## excess fluorine atom in a-W₂N, mean across supercells, equilibrium occupancy θ = 0.5 at the most stable site, ideal F₂ gas
DFT (r2SCAN) results
remark: not checked against measurements; the glass itself settled at a site, which makes this unsure; a most stable site has a host atom moved to another place, and a lower one may have been missed; a cell of the glass isn't fully settled; a learned potential made the glass
log10 of the gas pressure in bar (25 °C): -95.7
log10 of the gas pressure in bar (100 °C): -74.8
log10 of the gas pressure in bar (400 °C): -37.8

## a free-standing (011) film of 5 cation layers cut from non-polar orthorhombic (Pbcn) HfO2, indexed on a 4.9 × 5.7 × 5.2 Å cell, bare
PBEsol on r²SCAN+rVV10 geometries results
remark: not checked against measurements
energy of the crystal that it was cut from relative to the bulk monoclinic (P21/c) phase: 133.1 meV per cation